Simulation summary

Crystal; System; Theory; Remark; Result
F interstitial defect in a low-density amorphous InGaZnO4 network (5.53 g cm⁻³); site occupied as fluoride at defect charge -1, Zn cations 1.96, 2.09 and 2.18 Å from F, electron chemical potential at the CBM, ½F2 reference state; HSE06; "a learned potential made the glass; not checked against measurements; one site in one model; includes a lasting rearrangement of the glass"; energy required to form the defect in charge state -1 -3.64 eV
non-crystalline SiO2 with 4.1 surface OH groups per square nanometer; "reaction O-H* + MoO2Cl2 → O-MoO2Cl* + HCl at a full inhibitor layer of pyridine (bound by pyridine → pyridine*; 2.1 per nm²), in-plane cell area 1.45 nm²"; rev-vdW-DF2//r²SCAN+rVV10; "not checked against measurements; one patch of a glass that a learned potential made; the slab has a lower form"; "transition-state energy relative to the separated reactants -0.07 eV; barrier height measured from the adsorbed state 0.90 eV; ΔE, separated reactants → adsorbed products -0.10 eV; reaction energy including product desorption, relative to the separated reactants 0.01 eV"